{"formula": "gas-phase dissociative ionization e⁻ + Hnacnac → CH3NHC(CH2)CHC(CH3)NCH3 + H⁺ + 2 e⁻", "case": "parent molecule: N,N'-dimethyl-2,4-pentanediimine (enamine)", "xc": "CCSD(T)//ωB97X-D3(BJ)", "thermodynamic threshold (T = 0 K) [eV]": 17.34}